Compound, Symmetry, System, Method, Remark, Result
N2H4 on Rh(111) with 1.9 preadsorbed MeCp ligands per nm², -, 1.57 nm² of surface per periodic cell, r2SCAN+rVV10//rev-vdW-DF2, the same calculation in rev-vdW-DF2 missed its lab check on clean surfaces; the slab's lower magnetic state isn't used; the clean surface's cell may differ in width, change in adsorption energy from the clean surface (positive if weaker) 0.46 eV
elementary step CH3CH2CH3* → CH3CHCH3* + H* on the Al/Cu-terminated θ-CuAl2(101) surface, -, -, rev-vdW-DF2, -, C-H distance in the transition state (breaking bond) 1.69 Å; magnitude of the transition state's imaginary frequency (rigid slab) 809 cm-1; net Bader charge on the adsorbate in the transition state -0.55 e; zero-point correction to the forward barrier -0.19 eV
breaking of the Si-N bond of the SiN_x model cluster Si(NH2)F2-NHSiH3 by the H3PO4/H3O⁺ pair in water, -, "reactants plus 3 explicit H2O, preformed etchant complex conc. 1 M, associative mechanism", ωB97M-V/SMD//B3LYP-D4, this method missed its lab check, "Gibbs energy of the reactant complex relative to the separated reactants (25 °C) 20.3 kJ/mol; Gibbs energy of the first intermediate relative to the separated reactants (adduct, 25 °C) -32.9 kJ/mol; Gibbs energy of the second transition state relative to the separated reactants (H transfer, 25 °C) -2.6 kJ/mol; Gibbs energy of the second intermediate relative to the separated reactants (adduct, 25 °C) -39.8 kJ/mol; Gibbs energy of the third transition state relative to the separated reactants (Si-O forms, 25 °C) -22.5 kJ/mol; Gibbs energy of the third intermediate relative to the separated reactants (adduct, 25 °C) -76.1 kJ/mol"
C on Ga's site with added H near the interface of Al2O3 on cation-terminated In0.5Ga0.5As(001), -, "interface 1 (cation-terminated upper (001) face of In0.5Ga0.5As under Al2O3), 2.9 Å into In0.5Ga0.5As", HSE, one site in one model; includes a wider rearrangement of the stack; the defect moves or rebonds away from this site; not checked against measurements, passivation reaction energy (negative if exothermic) exchanging atoms with H2 molecules (Fermi level at mid-gap of In0.5Ga0.5As) -1.02 eV
amorphous InZnO_x (In/Zn = 1/1), -, "Zn atom (bonded to 4 O at 1.87 to 2.08 Å), melt-quench model no. 5, without defects", r²SCAN, such values missed their lab check; a learned potential made the glass, quadrupole coupling C_Q of ⁶⁷Zn -30.6 MHz; field-gradient asymmetry η 0.23
"W2 supported on Si(100)-2×1 saturated with NH2 and H (one of each per dimer, all NH2 on the same side of the row)", -, "best structure found, including reacted configurations", GGA-PBEsol, "the same calculation in r2SCAN+rVV10 missed its lab check; an atom lies within the surface; may include a change of the surface itself; the lowest form lies wholly beneath the top layer; it reacts with the surface, and a lower structure may well be missing", binding energy per atom against isolated adatoms (positive if bound) 0.83 eV
zinc-blende CdTe, F-43m, "interstitial Te, charge +2, atom: Cd with 4 Te at 2.74 to 3.20 Å, 3.2 Å from the defect", r2SCAN ΔSCF, "such values missed their lab check, which had only other elements; metastable, as the same atoms form a lower defect", core-level Cd 3d binding-energy shift (relative to the perfect crystal) 0.94 eV; initial-state part of the Cd 3d shift (relative to the perfect crystal) 0.97 eV; final-state (screening) part of the Cd 3d shift (relative to the perfect crystal) -0.03 eV
the reaction Hf(NH)Br* + H* → Hf(NH)* + HBr* on Hf/N-terminated HfN(100), -, -, harmonic transition-state theory on RPBE//rev-vdW-DF2, "freeing the products takes more than this barrier; probably too high; only an estimate, as no saddle converged; a reactant or product has no intact minimum", "log10 of the forward rate constant in s⁻¹ (200 °C, per site at unit coverages) -21.0; log10 of the forward rate constant in s⁻¹ (300 °C, per site at unit coverages) -14.7; log10 of the forward rate constant in s⁻¹ (400 °C, per site at unit coverages) -10.3"
β-Si3N4(0001) with 6.0 NH2 and 6.0 NH per nm², -, "band of the symmetric N-H stretch of weakly hydrogen-bonded NH2 bonded to Si (one mode per cell) at the reacting site before the step N-HfCl(NH2)2* + NH3 → N-Hf(NH2)3* + HCl (earlier: HfCl4 binds at N-H and loses Cl as HCl, then NH3 replaces the grafted group's Cl with NH2, releasing HCl (twice)), 1.5 nm² cell", rev-vdW-DF2, -, mean length of the stretching bonds 1.022 Å
amorphous SiO2 with 4.1 OH per nm², -, "band of the bend of OH bonded to Si (the highest in wavenumber of 3 such; one mode per cell) at the reacting site before the step O-H* + (O)2Hf(NEtMe)2* → (O)3Hf(NEtMe)* + HNEtMe (earlier: Hf(NEtMe)4 binds at O-H and loses NEtMe as HNEtMe, then the grafted group loses NEtMe as HNEtMe to another O-H), 1.5 nm² cell", r2SCAN+rVV10, "such values missed their lab check in r2SCAN+rVV10; one small patch, and a learned potential made the glass", harmonic wavenumber 1132 cm-1
amorphous InGaO_x (In/Ga = 1/2), -, "Ga atom (bonded to 6 O; 3.76 Å from the defect) at an O vacancy holding two H (charge 0; as two H on metals; the missing O was bonded to 2 In and 1 Ga; nearest metals Ga at 1.9 Å, Ga at 2.7 Å, In at 2.9 Å, Ga at 3.2 Å and In at 3.3 Å)", LAK on r2SCAN geometries, such values missed their lab check; a learned potential made the glass, quadrupole coupling C_Q of ⁷¹Ga 16.5 MHz
gaseous Co(MeCp)(C4H6)⁺, -, "doublet, cation of: (butadiene)(methylcyclopentadienyl)cobalt", ωB97X-D3(BJ), -, zero-point energy 5.527 eV
the aqueous cleavage of the Ge-H bond of GeH3-H by water (helped by NH3), -, "3 further explicit waters, etchant at 1 mol/L, direct path with no adduct", r2SCAN-D4/SMD//B3LYP-D4, this method missed its lab check; ωB97M-V's barriers for Ge and SiGe are far above those from measured etch rates, "Gibbs energy barrier at 25 °C (largest rise from the reactants or any minimum reached first) 127.7 kJ/mol; log10 of the Eyring rate per bond in s⁻¹ (25 °C, 1 mol/L of etchant) -9.6"
(0001) GaN capped with HfO2, -, Hf atom (bonded to 7 O at 1.96 to 2.69 Å; 2.3 Å from the defect's centre; 2.0 Å into the amorphous HfO2 from the interface at the Ga face (0001) of GaN) at an O vacancy (charge +2; 2.5 Å into the amorphous HfO2 from the interface at the Ga face (0001) of GaN) in a stack, r2SCAN ΔSCF on HSE06 geometries, atoms' shifts narrowly missed their lab check; one small model of the interface; the frozen core made Hf's shifts 21% too large in test molecules, core-level Hf 4f binding-energy shift (relative to the same atom without the defect) 0.80 eV
wurtzite ZnO, P63mc, "Ag on Zn's site next to Na on Zn's site, charge 0, spin 1, about Cs symmetry, nucleus: Zn with 4 O at 1.95 to 1.96 Å, 3.35 Å from the atom with the most spin, mean of 2 alike", HSE, "the sign means little, as η is near 1", quadrupole coupling eQVzz/h of ⁶⁷Zn 6.44 MHz; field-gradient asymmetry η 0.96
Zn-precovered Mo(110) (14.3 Zn per nm²) with adsorbed MoI4, -, 1.12 nm² of surface per periodic cell, rev-vdW-DF2, -, shortest bond from adsorbate Mo to surface Zn 2.62 Å; shortest bond from adsorbate I to surface Zn 2.84 Å; longest Mo-I bond length within the adsorbate 2.85 Å